Relaxed structures from a DFT study of the aqueous cleavage of the Si-N bond of SiF2-NH in the ring SiF2NH(SiH2NH) (a cluster model of silicon nitride) by HF with H3O⁺; 3 further explicit waters, its parts already together

They can include metastable forms and fragments. Learned potentials proposed many of the starting structures.

The reactants' complex (3 F, 14 H, 2 N, 4 O and 2 Si atoms, charge +1, singlet), relaxed in B3LYP-D4 in a continuum of water:
25
pbc="F F F"
F 2.989 0.029 -0.136
Si 1.921 -0.809 -0.953
F 1.896 -2.23 -0.251
N 1.947 -0.736 -2.627
Si 0.397 0.036 -2.818
N 0.315 -0.029 -0.971
F 1.07 0.712 2.682
O -1.756 -1.163 0.45
O -2.703 1.333 0.8
O -0.048 2.157 0.671
O 0.025 -1.449 2.451
H 2.631 -1.032 -3.321
H -0.673 -0.784 -3.405
H 0.414 1.432 -3.279
H 0.246 0.899 -0.463
H 0.413 1.8 1.462
H -2.252 -0.315 0.609
H -0.482 -0.591 -0.558
H -2.404 -1.827 0.166
H -0.653 -1.427 1.722
H -3.093 1.543 1.662
H -1.813 1.756 0.809
H 0.307 3.047 0.523
H 0.642 -0.213 2.571
H 0.662 -2.138 2.204

The products' complex (3 F, 14 H, 2 N, 4 O and 2 Si atoms, charge +1, singlet), relaxed in B3LYP-D4 in a continuum of water:
25
pbc="F F F"
F -1.506 0.451 2.139
Si -1.221 -1.019 1.284
F -2.371 -1.758 2.18
N -1.603 -0.208 -0.198
Si -1.927 1.449 -0.387
N -0.459 2.403 0.212
F -0.928 -2.489 0.457
O 2.204 -1.068 0.061
O 1.092 -2.882 -1.34
O 1.874 1.263 -1.07
O 0.358 -1.08 1.887
H -1.52 -0.752 -1.056
H -2.007 1.798 -1.818
H -3.039 2.016 0.391
H -0.528 3.413 0.024
H 1.846 -1.785 -0.592
H 0.85 -2.619 -2.242
H 0.424 2.065 -0.235
H 2.115 -0.166 -0.396
H -0.338 2.296 1.228
H 1.535 -1.071 0.831
H 1.667 1.159 -2.014
H 2.669 1.823 -1.046
H 0.558 -0.378 2.527
H 0.256 -2.86 -0.826

An intermediate (3 F, 14 H, 2 N, 4 O and 2 Si atoms, charge +1, singlet), relaxed in B3LYP-D4 in a continuum of water:
25
pbc="F F F"
F -0.043 -2.154 -1.373
Si -0.841 -0.762 -1.711
F -1.828 -0.934 -2.988
N -0.824 0.542 -0.606
Si -1.837 0.021 0.678
N -2.306 -1.325 -0.475
F 0.421 -0.19 -2.667
O 2.426 1.263 -1.31
O 1.574 -1.834 1.062
O 1.935 0.707 1.14
O -0.397 1.783 1.907
H -0.18 1.327 -0.635
H -1.265 -0.676 1.842
H -3.011 0.845 1.013
H -3.235 -1.229 -0.899
H 1.783 0.795 -1.88
H 2.113 0.988 0.163
H -2.25 -2.282 -0.113
H 2.343 2.201 -1.544
H 1.15 -2.106 0.228
H 2.415 -2.318 1.093
H 1.087 1.145 1.453
H 1.786 -0.312 1.126
H -0.5 2.708 1.626
H -0.517 1.795 2.871

An intermediate (3 F, 14 H, 2 N, 4 O and 2 Si atoms, charge +1, singlet), relaxed in B3LYP-D4 in a continuum of water:
25
pbc="F F F"
F -0.916 -0.681 2.221
Si 0.07 -1.6 1.287
F -1.227 -2.354 0.528
N 1.652 -0.639 2.051
Si 1.953 0.138 0.422
N 0.757 -0.959 -0.141
F 0.511 -2.962 2.052
O -1.181 1.316 -1.519
O -2.217 -1.015 -1.758
O 1.447 1.133 -1.963
O -1.489 1.895 0.964
H 1.462 -0.008 2.835
H 3.342 -0.075 -0.018
H 1.622 1.558 0.618
H 1.867 1.99 -2.143
H -1.592 0.377 -1.635
H -2.01 -1.549 -0.964
H 0.379 -1.068 -1.077
H -1.294 1.565 -0.527
H 2.384 -1.283 2.369
H -3.185 -0.98 -1.804
H 1.66 0.579 -2.733
H -0.197 1.265 -1.726
H -2.368 2.264 1.147
H -1.428 1.091 1.513
